Calculated properties

compound  space group  case  experiment  method  result
FePV  #62  -  -  r2SCAN  unit-cell edge length a 5.863 Å; b 3.461 Å; lattice constant c 6.631 Å; crystal density 6.800 g/cc; ⟨dNN⟩ 2.273 Å; mean nearest-neighbour (NN) distance of vanadium for a coordination number of 15 2.700 Å
Cd4HgSeTe4  #8  zinc replacing cadmium (site 4 of 4), 1 in 12  -  r2SCAN  unit-cell edge length a 7.901 Å; b 4.562 Å; lattice constant c 18.76 Å; mean distance between the dopant and its 4 nearest neighbours 2.663 Å; relative change in mean atomic volume -1.411 %
Cd2Nb2O7  C2/m  -  Cd2Nb2O7 (cubic, Fd-3m): density 6.28 g/cm³ (298 K)  r2SCAN  unit-cell edge length a 6.822 Å; b 9.339 Å; lattice constant c 5.447 Å; crystal density 5.094 g/cc; ⟨dNN⟩ 1.927 Å; β angle of the conventional unit cell 100.9 °
CaIrRu  #74  -  -  r2SCAN  unit-cell edge length a 5.429 Å; b 5.080 Å; lattice constant c 7.687 Å; crystal density 10.45 g/cc; ⟨dNN⟩ 2.751 Å; mean nearest-neighbour (NN) distance of ruthenium for a coordination number of 12 2.889 Å